gas-phase reaction Si(OCH3)3(CH2CH2CH3) + cyclo[NHSiH2NHSiH2] → Si(OCH3)2(CH2CH2CH3)(NHSiH2NHSiH2OCH3), second reactant: a molecular model of a silazane ring of two Si; surface modeled: silicon nitride | ωB97X-D3(BJ) (remark: a structure keeps a stray imaginary mode) | length of the silicon–nitrogen bond that reacts in the second reactant: 1.73 angstrom | BO_Mayer(Si–N) of the reacting bond in reactant 2: 1.05 | net atomic charge of the reacting Si in reactant 2 by Hirshfeld partitioning: 0.42 e